Simulation summary

- W5Ge3 in P6_3/mcm, V_W⁰ defect (8-fold site), supercell size: 32 atoms: PBE D(E) averaged from about 0.4 eV below to about 0.4 eV above E_F 0.640 states/eV per atom
- ordered W0.5Mo0.5Al5 in P312, Fe_Al defect (site 5 of 5), sublattice concentration 1/40: PBE D(E) averaged from about 0.4 eV below to about 0.4 eV above E_F 0.260 states/eV per atom, spin polarization P close to the Fermi level -3.50 %, max. atomic spin moment m_s 2.291 Bohr magnetons
- Pd3Ga in Pm-3m: vdW-DF-C09 (remark: doubtful) D(E) averaged from about 0.4 eV below to about 0.4 eV above E_F 0.732 states/eV per atom
- NaLaNi4Si2 in P-6m2: PBEsol D(E) averaged from about 0.4 eV below to about 0.4 eV above E_F 0.639 states/eV per atom
- Hf2ZrN2 in P2/m: LDA D(E) averaged from about 0.4 eV below to about 0.4 eV above E_F 0.442 states/eV per atom
- SrAuSi3 in I4mm, In_Au defect, sublattice concentration 1/5: r2SCAN D(E) averaged from about 0.4 eV below to about 0.4 eV above E_F 0.228 states/eV per atom
- alpha-aluminium, In_Al defect, 12.5% In-doped: rev-vdW-DF2 D(E) averaged from about 0.4 eV below to about 0.4 eV above E_F 0.412 states/eV per atom
- Ag5SnPbO6 in P312: r2SCAN D(E) averaged from about 0.4 eV below to about 0.4 eV above E_F 0.116 states/eV per atom
- double perovskite Ba2NaOsO6, Cs_Ba defect, sublattice concentration 1/8: r2SCAN (remark: doubtful) D(E) averaged from about 0.4 eV below to about 0.4 eV above E_F 0.303 states/eV per atom, spin polarization P close to the Fermi level 70.28 %, net spin magnetisation per cell 2.908 Bohr magnetons
- La3Te2S in I4/mmm: WC D(E) averaged from about 0.4 eV below to about 0.4 eV above E_F 0.553 states/eV per atom
- cubic lutetium dihydride: optB88-vdW D(E) averaged from about 0.4 eV below to about 0.4 eV above E_F 0.198 states/eV per atom
- La2Zn6Sn3 in P-62m: r2SCAN D(E) averaged from about 0.4 eV below to about 0.4 eV above E_F 0.199 states/eV per atom
- Ba2Pd4BiAs3 in I4mm, Cu_Pd defect, 25% Cu-doped: TPSS D(E) averaged from about 0.4 eV below to about 0.4 eV above E_F 0.353 states/eV per atom
- TaNb2N3 in P-6m2, vanadium-on-Ta substitution, sublattice concentration 1/4: LDA D(E) averaged from about 0.4 eV below to about 0.4 eV above E_F 0.126 states/eV per atom
- Hf2ZrNb2S10 in P1, V_S⁰ defect (site 4 of 10), supercell size: 30 atoms: PBEsol D(E) averaged from about 0.4 eV below to about 0.4 eV above E_F 0.246 states/eV per atom
- LiPd7 in Fm-3m: PBEsol (remark: doubtful) D(E) averaged from about 0.4 eV below to about 0.4 eV above E_F 1.138 states/eV per atom